DFT results

r2SCAN+rVV10 shifted to the HSE06 gap run on Ag2HfBr6 (silver hafnium bromide) [R-3] finished: photon energy at which the direct absorption coefficient reaches 1 μm⁻¹ = 3.75 eV, computed absorption onset relative to the band gap = 0.14 eV, photon energy at which the direct absorption coefficient reaches 10 μm⁻¹ = 3.86 eV, direct-transition absorption coefficient α(589 nm) = 0.00 per μm, theoretical maximum power conversion efficiency of a 0.5 μm thick solar cell from direct absorption = 0.4 %
r2SCAN+rVV10 shifted to the HSE06 gap run on C16H20CoO10 [P-1] finished: photon energy at which the direct absorption coefficient reaches 1 μm⁻¹ = 5.08 eV, computed absorption onset relative to the band gap = 1.50 eV, photon energy at which the direct absorption coefficient reaches 10 μm⁻¹ = 5.12 eV, direct-transition absorption coefficient α(589 nm) = 0.00 per μm, theoretical maximum power conversion efficiency of a 0.5 μm thick solar cell from direct absorption = 0.0 %
r2SCAN+rVV10 shifted to the HSE06 gap run on K2SrCl4 [Pbam] finished: photon energy at which the direct absorption coefficient reaches 1 μm⁻¹ = 6.60 eV, computed absorption onset relative to the band gap = 0.07 eV, photon energy at which the direct absorption coefficient reaches 10 μm⁻¹ = 7.56 eV, direct-transition absorption coefficient α(589 nm) = 0.00 per μm, theoretical maximum power conversion efficiency of a 0.5 μm thick solar cell from direct absorption = 0.0 %
r2SCAN shifted to the HSE06 gap run on inverse spinel zinc orthostannate [Imma] finished: photon energy at which the direct absorption coefficient reaches 1 μm⁻¹ = 3.85 eV, computed absorption onset relative to the band gap = 1.03 eV, photon energy at which the direct absorption coefficient reaches 10 μm⁻¹ = 4.48 eV, direct-transition absorption coefficient α(589 nm) = 0.00 per μm, theoretical maximum power conversion efficiency of a 0.5 μm thick solar cell from direct absorption = 0.8 %
r2SCAN+rVV10 shifted to the HSE06 gap run on C11H13F3O7 [P21] finished: photon energy at which the direct absorption coefficient reaches 1 μm⁻¹ = 7.08 eV, computed absorption onset relative to the band gap = 0.16 eV, photon energy at which the direct absorption coefficient reaches 10 μm⁻¹ = 7.78 eV, direct-transition absorption coefficient α(589 nm) = 0.00 per μm, theoretical maximum power conversion efficiency of a 0.5 μm thick solar cell from direct absorption = 0.0 %
r2SCAN shifted to the HSE06 gap run on LiGaCl3 (lithium gallium chloride) [Pnma] finished: photon energy at which the direct absorption coefficient reaches 1 μm⁻¹ = 5.16 eV, computed absorption onset relative to the band gap = 0.09 eV, photon energy at which the direct absorption coefficient reaches 10 μm⁻¹ = 5.21 eV, direct-transition absorption coefficient α(589 nm) = 0.00 per μm, theoretical maximum power conversion efficiency of a 0.5 μm thick solar cell from direct absorption = 0.0 %
r2SCAN+rVV10 shifted to the HSE06 gap run on C8H18BrLiN2O4 [Fdd2] finished: photon energy at which the direct absorption coefficient reaches 1 μm⁻¹ = 5.93 eV, computed absorption onset relative to the band gap = 0.05 eV, photon energy at which the direct absorption coefficient reaches 10 μm⁻¹ = 6.21 eV, direct-transition absorption coefficient α(589 nm) = 0.00 per μm, theoretical maximum power conversion efficiency of a 0.5 μm thick solar cell from direct absorption = 0.0 %
r2SCAN+U+rVV10 shifted to the HSE06 gap run on KSrFeBr5 (potassium strontium iron bromide) [C2/c] finished: photon energy at which the direct absorption coefficient reaches 1 μm⁻¹ = 3.92 eV, computed absorption onset relative to the band gap = 0.29 eV, photon energy at which the direct absorption coefficient reaches 10 μm⁻¹ = 5.97 eV, direct-transition absorption coefficient α(589 nm) = 0.00 per μm, theoretical maximum power conversion efficiency of a 0.5 μm thick solar cell from direct absorption = 0.1 %
r2SCAN+rVV10 shifted to the HSE06 gap run on C2H6KNO4S2 [P21/c] finished: photon energy at which the direct absorption coefficient reaches 1 μm⁻¹ = 7.79 eV, computed absorption onset relative to the band gap = 0.55 eV, photon energy at which the direct absorption coefficient reaches 10 μm⁻¹ = 8.46 eV, direct-transition absorption coefficient α(589 nm) = 0.00 per μm, theoretical maximum power conversion efficiency of a 0.5 μm thick solar cell from direct absorption = 0.0 %
r2SCAN shifted to the HSE06 gap run on cesium cadmium phosphate [P21] finished: photon energy at which the direct absorption coefficient reaches 1 μm⁻¹ = 5.68 eV, computed absorption onset relative to the band gap = 0.97 eV, photon energy at which the direct absorption coefficient reaches 10 μm⁻¹ = 6.31 eV, direct-transition absorption coefficient α(589 nm) = 0.00 per μm, theoretical maximum power conversion efficiency of a 0.5 μm thick solar cell from direct absorption = 0.0 %
r2SCAN+U+rVV10 shifted to the HSE06 gap run on TlNiInBr6 [P312] finished: photon energy at which the direct absorption coefficient reaches 1 μm⁻¹ = 3.24 eV, computed absorption onset relative to the band gap = 0.22 eV, photon energy at which the direct absorption coefficient reaches 10 μm⁻¹ = 3.82 eV, direct-transition absorption coefficient α(589 nm) = 0.00 per μm, theoretical maximum power conversion efficiency of a 0.5 μm thick solar cell from direct absorption = 2.5 %
r2SCAN shifted to the HSE06 gap run on PbRb2Si2O7 [C2/c] finished: photon energy at which the direct absorption coefficient reaches 1 μm⁻¹ = 4.25 eV, computed absorption onset relative to the band gap = 0.53 eV, photon energy at which the direct absorption coefficient reaches 10 μm⁻¹ = 4.63 eV, direct-transition absorption coefficient α(589 nm) = 0.00 per μm, theoretical maximum power conversion efficiency of a 0.5 μm thick solar cell from direct absorption = 0.0 %
r2SCAN shifted to the HSE06 gap run on GaLaOS2 [Pbcm] finished: photon energy at which the direct absorption coefficient reaches 1 μm⁻¹ = 3.44 eV, computed absorption onset relative to the band gap = 0.40 eV, photon energy at which the direct absorption coefficient reaches 10 μm⁻¹ = 4.05 eV, direct-transition absorption coefficient α(589 nm) = 0.00 per μm, theoretical maximum power conversion efficiency of a 0.5 μm thick solar cell from direct absorption = 2.2 %
r2SCAN shifted to the HSE06 gap run on SnCaSi4O10 [P4/ncc] finished: photon energy at which the direct absorption coefficient reaches 1 μm⁻¹ = 4.79 eV, computed absorption onset relative to the band gap = 0.12 eV, photon energy at which the direct absorption coefficient reaches 10 μm⁻¹ = 5.29 eV, direct-transition absorption coefficient α(589 nm) = 0.00 per μm, theoretical maximum power conversion efficiency of a 0.5 μm thick solar cell from direct absorption = 0.0 %
r2SCAN shifted to the HSE06 gap+SOC run on TlPb2YCl8 (thallium lead yttrium chloride) [P2/m] finished: photon energy at which the direct absorption coefficient reaches 1 μm⁻¹ = 3.79 eV, computed absorption onset relative to the band gap = 0.35 eV, photon energy at which the direct absorption coefficient reaches 10 μm⁻¹ = 4.36 eV, direct-transition absorption coefficient α(589 nm) = 0.00 per μm, theoretical maximum power conversion efficiency of a 0.5 μm thick solar cell from direct absorption = 0.2 %
r2SCAN+rVV10 shifted to the HSE06 gap run on C6H8N6 [C2/c] finished: photon energy at which the direct absorption coefficient reaches 1 μm⁻¹ = 4.72 eV, computed absorption onset relative to the band gap = 0.12 eV, photon energy at which the direct absorption coefficient reaches 10 μm⁻¹ = 4.72 eV, direct-transition absorption coefficient α(589 nm) = 0.00 per μm, theoretical maximum power conversion efficiency of a 0.5 μm thick solar cell from direct absorption = 0.0 %
r2SCAN shifted to the HSE06 gap run on CaTe3O8 [C2/c] finished: photon energy at which the direct absorption coefficient reaches 1 μm⁻¹ = 3.85 eV, computed absorption onset relative to the band gap = 0.15 eV, photon energy at which the direct absorption coefficient reaches 10 μm⁻¹ = 4.24 eV, direct-transition absorption coefficient α(589 nm) = 0.00 per μm, theoretical maximum power conversion efficiency of a 0.5 μm thick solar cell from direct absorption = 0.2 %
r2SCAN+rVV10 shifted to the HSE06 gap run on CeK2Br2Cl4 [C2/m] finished: photon energy at which the direct absorption coefficient reaches 1 μm⁻¹ = 3.24 eV, computed absorption onset relative to the band gap = 0.20 eV, photon energy at which the direct absorption coefficient reaches 10 μm⁻¹ = 3.30 eV, direct-transition absorption coefficient α(589 nm) = 0.00 per μm, theoretical maximum power conversion efficiency of a 0.5 μm thick solar cell from direct absorption = 2.5 %
r2SCAN shifted to the HSE06 gap run on V2NaAsO8 [C2/m] finished: photon energy at which the direct absorption coefficient reaches 1 μm⁻¹ = 4.34 eV, computed absorption onset relative to the band gap = 0.35 eV, photon energy at which the direct absorption coefficient reaches 10 μm⁻¹ = 4.82 eV, direct-transition absorption coefficient α(589 nm) = 0.00 per μm, theoretical maximum power conversion efficiency of a 0.5 μm thick solar cell from direct absorption = 0.0 %
r2SCAN shifted to the HSE06 gap run on KTbP2O7·2H2O [P21/c] (remark: 4f levels left out) finished: photon energy at which the direct absorption coefficient reaches 1 μm⁻¹ = 7.88 eV, computed absorption onset relative to the band gap = 1.00 eV, photon energy at which the direct absorption coefficient reaches 10 μm⁻¹ = 8.36 eV, direct-transition absorption coefficient α(589 nm) = 0.00 per μm, theoretical maximum power conversion efficiency of a 0.5 μm thick solar cell from direct absorption = 0.0 %
r2SCAN+rVV10 shifted to the HSE06 gap run on PbTiO3 [C2/m] finished: photon energy at which the direct absorption coefficient reaches 1 μm⁻¹ = 3.70 eV, computed absorption onset relative to the band gap = 0.18 eV, photon energy at which the direct absorption coefficient reaches 10 μm⁻¹ = 3.86 eV, direct-transition absorption coefficient α(589 nm) = 0.00 per μm, theoretical maximum power conversion efficiency of a 0.5 μm thick solar cell from direct absorption = 0.5 %
r2SCAN+rVV10 shifted to the HSE06 gap run on C9H16O4 [C2/c] finished: photon energy at which the direct absorption coefficient reaches 1 μm⁻¹ = 7.29 eV, computed absorption onset relative to the band gap = 0.32 eV, photon energy at which the direct absorption coefficient reaches 10 μm⁻¹ = 7.85 eV, direct-transition absorption coefficient α(589 nm) = 0.00 per μm, theoretical maximum power conversion efficiency of a 0.5 μm thick solar cell from direct absorption = 0.0 %
r2SCAN+rVV10 shifted to the HSE06 gap run on C3H12GaP [P21/m] finished: photon energy at which the direct absorption coefficient reaches 1 μm⁻¹ = 6.40 eV, computed absorption onset relative to the band gap = 0.28 eV, photon energy at which the direct absorption coefficient reaches 10 μm⁻¹ = 6.79 eV, direct-transition absorption coefficient α(589 nm) = 0.00 per μm, theoretical maximum power conversion efficiency of a 0.5 μm thick solar cell from direct absorption = 0.0 %
r2SCAN shifted to the HSE06 gap run on Li5YS4 (lithium yttrium sulfide) [Immm] finished: photon energy at which the direct absorption coefficient reaches 1 μm⁻¹ = 3.50 eV, computed absorption onset relative to the band gap = 0.10 eV, photon energy at which the direct absorption coefficient reaches 10 μm⁻¹ = 4.29 eV, direct-transition absorption coefficient α(589 nm) = 0.00 per μm, theoretical maximum power conversion efficiency of a 0.5 μm thick solar cell from direct absorption = 1.2 %
r2SCAN shifted to the HSE06 gap run on KHfO5As [C2/c] finished: photon energy at which the direct absorption coefficient reaches 1 μm⁻¹ = 5.39 eV, computed absorption onset relative to the band gap = 0.45 eV, photon energy at which the direct absorption coefficient reaches 10 μm⁻¹ = 6.77 eV, direct-transition absorption coefficient α(589 nm) = 0.00 per μm, theoretical maximum power conversion efficiency of a 0.5 μm thick solar cell from direct absorption = 0.0 %
r2SCAN shifted to the HSE06 gap run on NaPH2 [C2/c] finished: photon energy at which the direct absorption coefficient reaches 1 μm⁻¹ = 3.25 eV, computed absorption onset relative to the band gap = 0.16 eV, photon energy at which the direct absorption coefficient reaches 10 μm⁻¹ = 3.50 eV, direct-transition absorption coefficient α(589 nm) = 0.00 per μm, theoretical maximum power conversion efficiency of a 0.5 μm thick solar cell from direct absorption = 2.4 %
r2SCAN+rVV10 shifted to the HSE06 gap run on C6H16BrN [P21] finished: photon energy at which the direct absorption coefficient reaches 1 μm⁻¹ = 6.56 eV, computed absorption onset relative to the band gap = 0.07 eV, photon energy at which the direct absorption coefficient reaches 10 μm⁻¹ = 6.89 eV, direct-transition absorption coefficient α(589 nm) = 0.00 per μm, theoretical maximum power conversion efficiency of a 0.5 μm thick solar cell from direct absorption = 0.0 %
r2SCAN+rVV10 shifted to the HSE06 gap run on C10H12Br4O [P21] finished: photon energy at which the direct absorption coefficient reaches 1 μm⁻¹ = 4.60 eV, computed absorption onset relative to the band gap = 0.15 eV, photon energy at which the direct absorption coefficient reaches 10 μm⁻¹ = 4.64 eV, direct-transition absorption coefficient α(589 nm) = 0.00 per μm, theoretical maximum power conversion efficiency of a 0.5 μm thick solar cell from direct absorption = 0.0 %
r2SCAN shifted to the HSE06 gap run on KBaSiO4H [P21] finished: photon energy at which the direct absorption coefficient reaches 1 μm⁻¹ = 6.51 eV, computed absorption onset relative to the band gap = 0.82 eV, photon energy at which the direct absorption coefficient reaches 10 μm⁻¹ = 7.21 eV, direct-transition absorption coefficient α(589 nm) = 0.00 per μm, theoretical maximum power conversion efficiency of a 0.5 μm thick solar cell from direct absorption = 0.0 %
r2SCAN shifted to the HSE06 gap run on magnesia [Ibam] finished: photon energy at which the direct absorption coefficient reaches 1 μm⁻¹ = 4.90 eV, computed absorption onset relative to the band gap = 0.07 eV, photon energy at which the direct absorption coefficient reaches 10 μm⁻¹ = 5.89 eV, direct-transition absorption coefficient α(589 nm) = 0.00 per μm, theoretical maximum power conversion efficiency of a 0.5 μm thick solar cell from direct absorption = 0.0 %
r2SCAN shifted to the HSE06 gap run on WCaSrBaO6 [P222] finished: photon energy at which the direct absorption coefficient reaches 1 μm⁻¹ = 4.76 eV, computed absorption onset relative to the band gap = 0.41 eV, photon energy at which the direct absorption coefficient reaches 10 μm⁻¹ = 4.97 eV, direct-transition absorption coefficient α(589 nm) = 0.00 per μm, theoretical maximum power conversion efficiency of a 0.5 μm thick solar cell from direct absorption = 0.0 %
r2SCAN+U shifted to the HSE06 gap run on Sr3Mn2HfO9 [P-3m1] finished: photon energy at which the direct absorption coefficient reaches 1 μm⁻¹ = 3.52 eV, computed absorption onset relative to the band gap = 0.35 eV, photon energy at which the direct absorption coefficient reaches 10 μm⁻¹ = 3.73 eV, direct-transition absorption coefficient α(589 nm) = 0.00 per μm, theoretical maximum power conversion efficiency of a 0.5 μm thick solar cell from direct absorption = 1.2 %